When the etch step (*O)3SiF + H2(g) → (*O)2SiHF + *OH (H2 breaking the Si-O back bond) on α-cristobalite SiO₂(101) at a single-silanol coverage of 4.9 groups/nm² (lateral cell size: 1.63 nm²) is calculated with r2SCAN+rVV10, the slab HOMO energy vs. vacuum before the reaction step is -8.21 eV, the slab LUMO energy vs. vacuum before the reaction step is -1.53 eV and the outward dipole moment of the cell at the TS relative to the unreacted surface is -0.03 e Å. We ran r2SCAN+rVV10 on Si(111), with one H on each top Si atom, after adsorbing 3.5 HF per nm² (1.15 nm² cell) (remark: a rebuilt layer, which a real surface needn't reach; this method missed its lab check on level shifts) and found that its highest occupied energy level of the slab with respect to vacuum is -5.46 eV and its conduction band minimum of the slab relative to vacuum is -4.05 eV. We ran r2SCAN+rVV10 on the etch step (*N)3Si(NH2) + HF(g) + H2O(g) → (*N)2SiF(NH2) + *NH + H2O(g) (HF breaking the Si-N back bond, with H2O as the proton's relay) on a-Si₃N₄ with 4.3 NH₂/nm² and 4.3 NH/nm² (reaction site: Si, initial bonds to N: 1.72, 1.75, 1.77 and 1.77 Å, bond broken: 1.77 Å, cell area: 1.16 nm²) (remark: its edge-sharing tetrahedra may be unusually reactive; one patch of a glass that a learned potential made; one site of one small amorphous model; the surface is metastable, as it has a lower form) and found that its vacuum-referenced energy of the slab's highest occupied state after reaction and desorption of any volatile product is -4.69 eV, its lowest unoccupied energy level of the slab relative to vacuum after the reaction step and removal of any gaseous product is -0.80 eV and its dipole moment change Δμz per cell (z pointing out of the surface, after minus before the step, any volatile product removed) is -0.14 e Å.